First-principles data

According to transition-state theory on RPBE//r2SCAN+rVV10, the etch step *AlF2 + *O + HF(g) + HF(g) → *AlF2-F + *O-H + HF(g) (HF splitting its H-F bond over AlF2 and O, with a second HF as the proton's relay) on amorphous Al2O3 with 7.2 F per nm² (at a site with one Al that starts bonded to F at 1.65, F at 1.72, O at 1.79 and O at 1.82 Å, 1.11 nm² cell) (remark: not checked against measurements; a higher saddle may lie on the way; a lower path may exist; one patch of a glass that a learned potential made; one site of one small amorphous model; the barrier may be largely the molecule's release from another site; the products lie above the transition state; the surface is metastable, as it has a lower form) has a log₁₀ of the surface reaction rate constant k (s⁻¹) from the adsorbed state at 25 °C of -6.7, a log₁₀ of the surface reaction rate constant k (s⁻¹) from the adsorbed state at 250 °C of 1.9 and a log₁₀ of the surface reaction rate constant k (s⁻¹) from the adsorbed state at 600 °C of 6.5.